First-principles data

formula, space group, system, method, remark, theoretical band gap [eV], experimental value
Se (selenium), P21, -, HSE06+D3(BJ), -, 0.82, "Se (hexagonal (grey, metallic), P3121): band gap 1.79 eV (300 K)"
C9H8INO2S, P-1, pressure: 6 GPa, vdW-DF-cx, -, 2.26, -
HgCN2 (mercury(II) cyanamide), P21/c, pressure: 2 GPa, optB88-vdW, -, 2.00, -
V2CrIr9, P4/mmm, -, HSE06, -, 0.00, -
Zr3SnSi, Cmmm, -, PBEsol, -, 0.00, -
urea phase IV (CH4N2O), -, -, HISS, -, 7.69, -
Pd4Zn3Al, I4/mmm, -, HSE06, -, 0.00, -
CH7Ga3O, P-1, -1.2% biaxial strain in the (010) plane, HSE06+D3(BJ), -, 3.64, -
C6Br6, P21/c, -, optB86b-vdW, -, 2.50, -
C9H6AuClN3PS3, P-1, pressure: 6 GPa, r2SCAN+D3(BJ), doubtful: the cell isn't fully relaxed, 2.64, -
WC-type molybdenum monocarbide, -, +1.5% (0001) biaxial strain, HSE06, -, 0.00, "unstrained MoC (phase not stated): band gap 0 eV (a metal, no gap)"
CsKMoOF5, Imm2, -, BEEF-vdW, -, 1.34, -
Pt7Ag, Fm-3m, -, BEEF-vdW, -, 0.00, -
C5H6N2O5, P-1, at 2 GPa, HSE06+D3(BJ), -, 3.54, -
HfOS (hafnium oxysulfide), P213, uniaxial strain ε = -3% along [001], HSE06@PBE, -, 3.94, -
FeSb2O6, P-31m, "ordered, space group P-31m, 33% unlike pairs", HSE06, -, 0.00, -